1. monoclinic ZrO2 (P21/c), Si on Zr's site next to Y on Zr's site, charge 0, spin 1/2, about C1 symmetry, nucleus: Zr with 7 O at 2.05 to 2.22 Å, 2.19 Å from the atom with the most spin: r2SCAN on HSE06 geometries (remark: a lower, rearranged state exists; the isotropic part is numerically unsure by about 3 MHz; the isotropic part lacks core polarization; in a test radical the isotropic part was over 25% off the all-electron value) isotropic ⁹¹Zr hyperfine coupling a 12.8 MHz